First-principles data

Calculations on an O atom (neighbours Ga at 1.95 Å (which has 5 O), Zn at 2.06 Å (4 O), In at 2.12 Å (5 O), In at 2.29 Å (5 O); 1.58 Å from the defect) at an O vacancy (charge +2; the missing O was bonded to 1 In, 1 Ga and 2 Zn; nearest metals Ga at 2.0 Å, Zn at 2.1 Å, Zn at 2.2 Å, In at 2.4 Å and Ga at 3.5 Å) in a-InGaZnO₄ (convolved with a 1 eV broadening function, energies calibrated on the observed peak of ZnO) with LAK with a full core hole on r²SCAN geometries (remark: such values missed their lab check; a learned potential made the glass) yield a X-ray absorption onset E_onset at the O K edge (0.25 Mb criterion) of 531.86 eV, an intensity-weighted mean energy of the O K-edge absorption (528–548 eV) of 538.54 eV, an energy of the 1st of 5 peaks in the oxygen K-edge X-ray absorption spectrum of 533.3 eV, an E_peak (O K-edge XAS, 2nd of 5 peaks) of 535.9 eV, an O K-edge XAS peak energy E_peak (3rd of 5) of 538.6 eV and a X-ray absorption peak energy Ep (O K edge, 4th of 5 peaks) of 541.7 eV.